Simulation summary

- α-Al$_2$O$_3$ in #167, vanadium substituting for aluminum, charge -1, spin 3/2, about C3 symmetry, nucleus: Al with 6 O at 1.80 to 2.00 Å, 3.23 Å from the atom with the most spin, mean of 3 alike: r2SCAN on HSE06 geometries ²⁷Al C$_Q$ -4.25 MHz, ∫(ρ↑ − ρ↓) dV over the atom's Voronoi cell 0.003 electrons
- wurtzite AlN in P63mc, Sc on Al's site next to Ti on Al's site, charge 0, spin 1/2, about Cs symmetry, nucleus: Al with 4 N at 1.85 to 1.90 Å, 3.19 Å from the atom with the most spin, mean of 2 alike: HSE06 ²⁷Al C$_Q$ 2.54 MHz, quadrupolar asymmetry parameter η$_Q$ 0.44, ∫(ρ↑ − ρ↓) dV over the atom's Voronoi cell 0.004 electrons, net p-electron spin within the atom's projector augmented-wave sphere 0.001 electrons, d contribution to the site's PAW-sphere spin magnetisation 0.001 electrons